{"formula": "Sn2S3Se", "sg": "C2/m", "case": "+1% (001) biaxial strain", "xc": "r2SCAN+D3(BJ)", "remark": "doubtful", "hole conductivity effective mass (directional harmonic mean) [m_0]": 0.797}
{"formula": "Pb6Sn4Se4TeS5", "sg": "Pm", "xc": "r²SCAN", "remark": "doubtful", "hole conductivity effective mass (directional harmonic mean) [m_0]": 0.248}
{"formula": "KAlTe2", "sg": "P4_2/m", "xc": "AM05", "hole conductivity effective mass (directional harmonic mean) [m_0]": 0.914}
{"formula": "LiCa2AgCl6", "sg": "R3", "case": "P = 1.5 GPa", "xc": "GGA-PBEsol", "remark": "doubtful", "hole conductivity effective mass (directional harmonic mean) [m_0]": 3.388}
{"formula": "scheelite strontium tungstate", "sg": "I4_1/a", "case": "[001]–[100] shear strain: +1.5%", "xc": "vdW-DF", "remark": "doubtful", "hole conductivity effective mass (directional harmonic mean) [m_0]": 3.000}
{"formula": "SrCaO2", "sg": "R-3m", "case": "-2% biaxial strain in the (0001) plane", "xc": "r²SCAN", "hole conductivity effective mass (directional harmonic mean) [m_0]": 0.918, "E_strain [meV atom⁻¹]": 8.886, "average in-plane normal stress (+ tensile, − compressive) [GPa]": -4.486}
{"formula": "Sc3AsS3", "sg": "Cm", "xc": "v2-sregTM", "remark": "doubtful", "hole conductivity effective mass (directional harmonic mean) [m_0]": 1.625}
{"formula": "BaAsO3", "sg": "Fm-3m", "xc": "AM05", "remark": "doubtful", "hole conductivity effective mass (directional harmonic mean) [m_0]": 0.665}